1. zinc telluride (space group P63/mmc): PET-OMAD-S (machine-learned potential) energy relative to the P63mc (form 1) phase 259.5 meV per atom